Calculated properties

PBEsol predicts that Cd3Hg3S3TeSe2 (P31m) has a bulk modulus of 53 GPa. r2SCAN predicts that PbSb2O6 (P-31m) has a bulk modulus of 107 GPa. PET-OMat-S (machine-learned potential) predicts that TaNbAsP (Imm2) has a bulk modulus of 181 GPa. PBEsol predicts that ZnAl2Se2Te2 (C2) has a bulk modulus of 38 GPa. SevenNet-0 (machine-learned potential) gives SrMgO4 (P2_1/c) a bulk modulus of 74 GPa. PET-MAD-S 1.6 (machine-learned potential) gives RbKZn2F6 (Fm-3m) a bulk modulus of 83 GPa. PET-OMat-S (machine-learned potential) predicts that HfTiNi2Sn2 (Pmn2_1) has a bulk modulus of 124 GPa. Stillinger-Weber (force field) gives Zn5S2Te3 (R3m) a bulk modulus of 88 GPa.